First-principles data

Na3Cu2FeO6 (C2/m), temperature: 300, grain: 50
functional: Boltzmann equation in the hybrid HSE06
remark: without scattering by spins
mean lattice thermal conductivity at 300 K by the Boltzmann equation in HSE06: 4.40 W/(m K)
lattice thermal conductivity in its worst direction at 300 K by the Boltzmann equation in HSE06: 3.11 W/(m K)
ratio of the best direction's lattice thermal conductivity to the worst's at 300 K by the Boltzmann equation in HSE06: 2.05
mean lattice thermal conductivity in HSE06 at 300 K in grains of 50 nm: 3.3 W/(m K)

Zr5Ni4Al (P4/m, tetragonal), (121)-oriented surface, non-spin-polarized
functional: r2SCAN meta-GGA
work function: 3.80 eV

Li3TbTe3 (R-3, rhombohedral)
functional: r2SCAN meta-GGA
static dielectric constant: 11.6

SmCu4P2 (P42/mnm, tetragonal)
functional: r2SCAN meta-GGA
volume: 14.4 Å³ per atom

ZnTe
functional: PBEsol, with the gap widened to HSE06's
electronic permittivity with the gap widened to HSE06's: 7.5
static permittivity with the gap widened to HSE06's: 10.2

CdZnSi2As4 (I-4)
functional: r2SCAN+rVV10
lattice thermal conductivity along a at 300 K by the Boltzmann equation in r2SCAN: 11.87 W/(m K)
lattice thermal conductivity along b at 300 K by the Boltzmann equation in r2SCAN: 11.87 W/(m K)
lattice thermal conductivity along c at 300 K by the Boltzmann equation in r2SCAN: 10.32 W/(m K)
free path beyond which half of the heat is carried at 300 K by the Boltzmann equation in r2SCAN: 256.8 nm
mean lattice thermal conductivity with one isotope of each element at 300 K by the Boltzmann equation in r2SCAN: 11.63 W/(m K)
share of the heat-carrying phonons' scattering that is by four-phonon collisions at 300 K by the Boltzmann equation in r2SCAN: 11.8 %

La4Co (I41/amd, tetragonal)
functional: r2SCAN+rVV10
net magnetic moment: 0.00 μB per atom

Sr3Si9B36C (R3m, rhombohedral)
functional: r2SCAN meta-GGA
formation energy: -0.25 eV per atom

Sc4GeTe3 (Cmmm, orthorhombic), (010)-oriented surface
functional: r2SCAN+rVV10
surface energy: 0.69 J/m²

Mg2CdSe3 (Cc, monoclinic)
functional: PBEsol, with the gap widened to HSE06's
electronic permittivity with the gap widened to HSE06's: 4.7
static permittivity with the gap widened to HSE06's: 7.6

LaGaTe2 (P21/m), (011) surface
functional: r2SCAN meta-GGA
ionization potential: 4.79 eV

CaTm2Te4 (P2/m, monoclinic)
functional: r2SCAN meta-GGA
remark: 4f moments left out
net magnetic moment: 0.00 μB per atom